DFT results

We ran DFT (PBEsol) on the (11-20) surface of Nb4V2Mo3 in P-3m1 (9.0 Å film) (remark: doubtful) and found that its mean density of states in a window of roughly ±0.2 eV centred on E$_{F}$ is 1.097 states/eV per atom.

When orthorhombic Cs$_{2}$PdS$_{2}$ in Immm, #71 is calculated with r2SCAN meta-GGA, the m$_{h}$* (harmonic average over directions) is 1.237 m₀.

When a neutral Pd vacancy in Ti6IrPd in Pm-3 (32-atom cell, from the pure elements) is calculated with rev-vdW-DF2 (remark: doubtful: it includes the strain energy of another functional's geometry), the formation energy E$_{f}$ is 4.26 eV.

We ran DFT (PBEsol) on orthorhombic Pd$_{3}$Cu$_{2}$In in Cmmm, #65 and found that its B$_{0}$ is 169 GPa.

We ran DFT (PBEsol) on neutral yttrium on the aluminum site in hexagonal Y$_{3}$MnAl$_{3}$Ge$_{2}$ in P-62m, #189 (27-atom supercell) (remark: not the ground state; doubtful) and found that its mean density of states in a window of roughly ±0.4 eV centred on E$_{F}$ is 0.514 states/eV per atom, its spin polarization around the Fermi energy is -14.18 %, its total magnetic moment per cell is 1.897 μB and its highest spin magnetic moment among all atomic sites is 2.236 μB.

When the (001) surface of BaAgVTe3 in P21/m (9.5 Å film) is calculated with MS1, the ionisation energy is 4.83 eV.

When the (110) face of monoclinic Nb$_{6}$CP$_{2}$ in C2/m, #12 (slab thickness = 12.7 Å) is calculated with DFT (PBEsol), the specific surface energy is 2.94 J/m2.

We ran HSE06 hybrid DFT on hexagonal zirconium monotelluride in P-6m2, #187 and found that its mean density of states in a window of roughly ±0.4 eV centred on E$_{F}$ is 0.154 states/eV per atom.